[HSE12] Hf2MnRh (P4/mmm): electronic DOS in a window of about ±0.2 eV centered on the Fermi energy = 0.163 states/eV per atom
[OFR2] RbTmO2 (R-3m): theoretical energy band gap = 0.00 eV